PBEsol ΔSCF on HSE06 geometries gives a Ga atom (bonded to 3 N at 1.95 to 1.97 Å and 1 O at 1.96 Å; 5.3 Å from the defect's centre; 0.8 Å into the GaN from the interface at the Ga face (0001) of GaN) at a Ga vacancy (charge 0; spin moment 3 μB; 6.1 Å into the GaN from the interface at the Ga face (0001) of GaN) in a stack of Al2O3 film on the GaN(0001) substrate (remark: atoms' shifts narrowly missed their lab check; one small model of the interface; the glass has partly ordered) a Ga 2p binding-energy shift excluding final-state screening, vs. the same atom with no defect of 0.00 eV and a Ga 2p ΔBE, final-state part (with defect minus without, same atom) of -0.09 eV. r²SCAN ΔSCF gives the N_As–Va_As complex in zinc blende GaAs in No. 216 (charge +3, atom: Ga with 1 N at 1.97 Å and 2 As at 2.45 Å, 2.0 Å from the defect) (remark: such values missed their lab check, which had only other elements; one k-point can split like atoms by about 0.3 eV) a Ga 2p initial-state CLS vs. defect-free bulk of 1.38 eV.